Formula	System	Theory	Remark	Result
reaction HfCl3(NCO)(g) + e⁻ → HfCl3⁺(g) + NCO(g) + 2e⁻	-	r²SCAN-D4//ωB97X-D3(BJ)	not checked against measurements	0 K thermochemical limit for the reaction 13.14 eV
wz-Al0.75Sc0.25N with a cation-site Ga concentration of 50%	stress-free, one quasi-random Ga24Sc12Al12N48 cell, uniform polarization reversal through the layered hexagonal structure	r²SCAN+rVV10	this method missed its lab check; real films switch at far lower fields	intrinsic coercive field from the maximum slope of the switching path, forward 24.9 MV/cm; ideal coercive field from the steepest point of the switching energy profile, backward 24.5 MV/cm
monoclinic Hf0.5Zr0.5O2, space group P21/c, doped with erbium (6.25% of cation sites) and containing 1.56% compensating oxygen vacancies	clamped to the polar phase's (001) plane at -2% biaxial strain, in its own lowest orientation, one quasi-random Hf15Zr15Er2O63 cell	DFT (LDA)	not checked against measurements	direction-averaged clamped-strain static permittivity 17.2; strain-clamped static relative permittivity normal to the film, longest cell axis out of plane and unique twofold axis in plane 15.0; tr(ε∞)/3 5.09; smallest principal component of the clamped static dielectric tensor 14.8; intermediate principal low-frequency dielectric constant at constant strain, ionic plus electronic 18.0; highest principal component of the static clamped-strain permittivity 18.9
zb-ZnO:Cd with Cd on 25% of cation sites	stress-free, one quasi-random Zn36Cd12O48 cell	DFT-PBEsol	not checked against measurements	energy above the wurtzite phase 18.1 meV per formula unit